Calculated properties

r2SCAN gives CsCuCdF6 (space group Imma) a net magnetic moment of 0.00 μB per atom.